r2SCAN+rVV10 gives a free-standing (001) film of 6 cation layers cut from monoclinic (P21/c) Hf0.5Zr0.5O2 (Hf and Zr in alternate planes, with 2 HF taken up on each face per 27 Å² cell) (remark: not checked against measurements; sensitive to the arrangement of H) a mean metal–ligand bond distance ⟨d⟩ in metal layer 1 numbered from the termination with the higher vacuum level of 2.110 Å, a mean metal–ligand bond distance ⟨d⟩ in metal layer 2 numbered from the termination with the higher vacuum level of 2.135 Å, a mean metal–ligand bond distance ⟨d⟩ in metal layer 3 numbered from the termination with the higher vacuum level of 2.134 Å, a mean metal–ligand bond distance ⟨d⟩ in metal layer 4 numbered from the termination with the higher vacuum level of 2.134 Å, a mean metal–ligand bond distance ⟨d⟩ in metal layer 5 numbered from the termination with the higher vacuum level of 2.133 Å and a mean metal–ligand bond distance ⟨d⟩ in metal layer 6 numbered from the termination with the higher vacuum level of 2.114 Å. r2SCAN+rVV10 predicts that a free-standing (010) slab of polar orthorhombic (Pca21) ZrO2 with 6 cation layers (polar axis c, with 2 NH3 taken up on each face per 27 Å² cell) (remark: not checked against measurements) has a layer-averaged bond length for cation layer 1 (layer 1 outermost, both faces averaged) of 2.166 Å, a layer-averaged bond length for cation layer 2 (layer 1 outermost, both faces averaged) of 2.149 Å and a layer-averaged bond length for cation layer 3 (layer 1 outermost, both faces averaged) of 2.150 Å.